{"formula": "monoclinic ZnBiO2Cl", "sg": "P21/m", "xc": "r2SCAN+rVV10", "electron effective mass at 17° from [10−1] [m_0]": 0.66, "effective mass of electrons along the crystallographic b axis [m_0]": 0.96, "electron effective mass along a direction 23° from [100] [m_0]": 2.3}
{"formula": "Cd(HF)(AsF6)2", "sg": "P21/c", "xc": "DFT (r2SCAN)", "electron effective mass at 17° from the normal to the ab plane [m_0]": 0.69, "electron effective mass along a direction 17° from [100] [m_0]": 0.74, "effective mass of electrons along the crystallographic b axis [m_0]": 0.78}
{"formula": "orthorhombic PdSrBaF6", "sg": "Aea2", "xc": "DFT (r2SCAN)", "effective mass of electrons along the crystallographic b axis [m_0]": 24, "me* along a [m_0]": 24}
{"formula": "Tl(SO4)(OH)", "sg": "P1", "xc": "DFT (r2SCAN)", "electron effective mass at 11° from [011] [m_0]": 0.46, "electron effective mass at 22° from [1−11] [m_0]": 0.47, "electron effective mass at 11° from [110] [m_0]": 0.72}
{"formula": "rhombohedral TlClO3", "sg": "R3m", "xc": "DFT (r2SCAN)", "conduction-band effective mass parallel to the ab plane [m_0]": 0.61, "electron effective mass me* along the c direction [m_0]": 0.84}
{"formula": "triclinic C14H14ClNO6", "sg": "P-1", "xc": "r2SCAN+rVV10", "effective electron mass along a direction 9° from [010] [m_0]": 7.0, "mn* at 21° to the bc-plane normal [m_0]": 19}
{"formula": "trigonal PtNaCsCl6", "sg": "P312", "xc": "r2SCAN+rVV10", "conduction-band effective mass parallel to the ab plane [m_0]": 8.2, "electron effective mass me* along the c direction [m_0]": 7.0}
{"formula": "monoclinic SrCa2Te3O9", "sg": "P21", "xc": "DFT (r2SCAN)", "me* along a [m_0]": 1.4, "effective mass of electrons along the crystallographic b axis [m_0]": 2.5}